r2SCAN meta-GGA gives La3AlO in Pm-3m a volumetric mass density of 5.97 g/cc, a formation energy ΔEcp relative to the most competing phases of -28 meV per atom, a cohesive energy of 5.10 eV atom⁻¹ and an electronic DOS g(EF) of 0.49 per eV per atom.
r2SCAN meta-GGA gives tetragonal ZnBaSiO₄ in I-4 a volumetric mass density of 4.57 g/cc, a formation energy ΔEcp relative to the most competing phases of 53 meV per atom and a cohesive energy of 5.54 eV atom⁻¹.
r2SCAN meta-GGA predicts that orthorhombic NbTiLaO₆ in Pna2₁ has a volumetric mass density of 5.50 g/cc, a formation energy ΔEcp relative to the most competing phases of -3 meV per atom and a cohesive energy of 6.96 eV atom⁻¹.
r2SCAN meta-GGA gives Ti2TaSb in Fm-3m a volumetric mass density of 9.48 g/cc, a formation energy ΔEcp relative to the most competing phases of 187 meV per atom, a cohesive energy of 5.19 eV atom⁻¹ and an electronic DOS g(EF) of 0.53 per eV per atom.
optB86b-vdW gives orthorhombic WI₂F₆ in Fmm2 a volumetric mass density of 4.71 g/cc, a formation energy ΔEcp relative to the most competing phases of 26 meV per atom and an electronic DOS g(EF) of 0.16 per eV per atom.
r2SCAN+rVV10 predicts that orthorhombic BeNa₂Te₂ in Ibam has a volumetric mass density of 3.96 g/cc, a formation energy ΔEcp relative to the most competing phases of 14 meV per atom and a cohesive energy of 3.06 eV atom⁻¹.
optB86b-vdW predicts that NaNbMoO6 in Cm has a volumetric mass density of 4.15 g/cc and a formation energy ΔEcp relative to the most competing phases of 37 meV per atom.
r2SCAN meta-GGA predicts that SrAlSiH in P3m1 has a volumetric mass density of 3.12 g/cc and a cohesive energy of 3.62 eV atom⁻¹.